{"compound": "α-cristobalite SiO₂(101) surface with 4.9 single silanol groups per nm²", "system": "C atom (in C2F4; bonded to 2 F and C, and to Si of the surface) of reacted C2F4 (turned into C2HF4O (with OH from the slab, on Si)), adsorbate coverage of 0.61 per nm²", "method": "r2SCAN ΔSCF on r2SCAN+rVV10 geometries", "remark": "not checked against measurements; other products may be lower", "C 1s binding energy shift relative to C bonded to 2 F and C in gas-phase C₂F₄ [eV]": -1.56, "initial-state C 1s CLS vs. C with 2 F and one C as nearest neighbors in C₂F₄ vapor [eV]": -0.38, "C 1s BE shift due to final-state effects (ref. C bound to 2 F and C in C₂F₄ vapour) [eV]": -1.18}
{"compound": "amorphous HfO₂ with 6.7 OH groups/nm²", "system": "C atom (in C3H7Cl2Si; bonded to 2 H and 2 C) of reacted Si(nPr)Cl3 (split into C3H7Cl2Si (on O) and Cl (on Hf)), adsorbate coverage of 0.84 per nm²", "method": "PBEsol ΔSCF on r2SCAN+rVV10 geometries", "remark": "not checked against measurements; one small patch, and a learned potential made the glass; other products may be lower", "core-level C 1s binding-energy shift (relative to C bonded to 2 H and 2 C in gaseous Si(nPr)Cl3) [eV]": -1.49}
{"compound": "0.25 ML O(hcp)/Ru(0001)-(2×2)", "system": "C atom (bonded to 3 H and Si; one of 3 alike) of intact adsorbed SiMe3Cl, adsorbate coverage of 0.99 per nm²", "method": "r2SCAN ΔSCF on r2SCAN+rVV10 geometries", "remark": "not checked against measurements; at best metastable, as a reacted form is lower; the hole is probably overscreened in this small cell", "vacuum-referenced C 1s binding-energy shift (work function of the adsorbate-free surface added) vs. C bonded to 3 H and Si in gas-phase trimethylsilyl chloride [eV]": -0.54, "final-state (screening) part of the C 1s shift (relative to C bonded to 3 H and Si in gaseous SiMe3Cl, after adding the adsorbate-free surface's work function) [eV]": -1.54}